Calculated properties

Formula & Symmetry & Case & Theory & Remark & Result \\
\hline
diniobium pentoxide (Nb₂O₅) & P1̄ & nickel substituting for niobium, 1 in 8 & r²SCAN+rVV10 & - & net spin magnetic moment per cell 3 μ_B; maximum local spin moment 1.164 μ_B \\
Rh2O3(II)-type diiron trioxide & - & carbon substituting for oxygen (site 1 of 2), 1 in 24 & DFT-r2SCAN & doubtful: the run may have ended in a false, metastable or unconverged electronic or spin state & net spin magnetic moment per cell 50 μ_B \\